Computed values

vacancy-ordered double perovskite Rb2HfCl6 (Fm-3m), (111) surface, 5.8 Å film
functional: r2SCAN+rVV10
γ_surf: 0.2 J m⁻²

As3 Nb4 P1 Rh4 (Pm)
functional: optB86b-vdW
calculated band-gap energy: 0.0 eV

Ca1 F6 In1 V1 (P312)
functional: PBEsol+U
maximum site-projected spin moment: 1.851 Bohr magnetons

K3NaP2O6F2 (P-3m1), neutral Li interstitial, 28-atom cell
functional: optB86b-vdW
calculated largest energy gap near the Fermi level: 4.194 eV
calculated energy gap between occupied and unoccupied states: 0.000 eV